With DFT (r2SCAN), we obtain for TaNF in #87 a magnetization M of 0.00 μB/atom.
Calculations on AcLaBa3Sb2Se3 in #160 with r2SCAN+rVV10 yield a magnetization M of 0.00 μB/atom.
With DFT (r2SCAN), we obtain for Zn4MnMg in #216 a crystallographic density D_x of 6.23 g/cc, an energy relative to the most stable decomposition products of 14 meV/atom, a cohesive energy (E_coh) of 1.93 eV per atom and a D(E_F) of 0.22 per eV per atom.
With r2SCAN+rVV10, we obtain for BiCaBr2 in #164 a crystallographic density D_x of 4.99 g/cc, an energy relative to the most stable decomposition products of 19 meV/atom and a cohesive energy (E_coh) of 3.63 eV per atom.
Calculations on Hg3O(SO4) in C2 with DFT (r2SCAN) yield a volume per atom of 17.4 Å3/atom.
Calculations on CH2P2Cl4 in C2 with r2SCAN+D4 yield an E_f of -0.52 eV per atom.
With r2SCAN0, we obtain for Mg2B6O11 in C2 an E_f of -2.74 eV per atom.
With DFT (r2SCAN), we obtain for ZrPb3O8 in #148 a crystallographic density D_x of 9.26 g/cc, an energy relative to the most stable decomposition products of 76 meV/atom and a cohesive energy (E_coh) of 4.66 eV per atom.
With DFT (r2SCAN), we obtain for silver copper sulfide (AgCuS) in #62 a crystallographic density D_x of 6.33 g/cc, an energy relative to the most stable decomposition products of 12 meV/atom and a cohesive energy (E_coh) of 3.42 eV per atom. When AgCuS (stromeyerite, Cmcm) is measured, the density is 6.33 g/cm³ (calculated from X-ray cell).
Calculations on OsSb2Te in #5 with hybrid DFT (HSE06) yield a calculated minimum direct band gap of 0.37 eV.
With DFT (r2SCAN), we obtain for RhLaSbO6 in #149 a magnetization M of 0.11 μB/atom.
Calculations on NbZrN3 in #161 with DFT (r2SCAN) yield a calculated band gap E_g of 1.75 eV.